Calculated properties

compound	theory	remark	standard deviation among sites of the filled Kohn-Sham level of hydrogen, charge state -1 [eV]
H_i in low-density a-InGaZnO$_{4}$ (ρ = 5.24 g/cm³)	DD-PBE0	a learned potential made the glass; leaves out levels buried in the valence band	0.23
interstitial H in amorphous In-Ga-Zn oxide (In:Ga:Zn = 3:2:1)	r2SCAN meta-GGA	a learned potential made the glass; probably too shallow; leaves out levels buried in the valence band	0.18